formula & space group & system & functional & average nearest-neighbor outward relaxation at the defect site [angstrom] & largest host-atom relaxation distance [angstrom] \\
\hline
TaMnCo2 & Fm-3m & neutral Mn vacancy, 32-atom cell & DFT (r2SCAN) & 0.020 & 0.048 \\